Simulation summary

## gas-phase ligand exchange RuCp2 + Al(CH3)3 → Ru(CH3)Cp + Al(CH3)2Cp
ωB97X-D3(BJ) results
reaction entropy at 298 K and 1 bar: 47.7 J/(mol K)